At the DFT (r2SCAN) level, half-Heusler ScPtSb shows an electron density-of-states effective mass of 2.8 m₀, a conduction-band effective DOS at 300 K of 1.2e+20 cm⁻³, a gap to the next-higher conduction band of 0.77 eV, a m_h of 0.35 m₀, a valence band DOS mass of 1.2 m₀ and a N_V (300 K) of 3.4e+19 cm⁻³.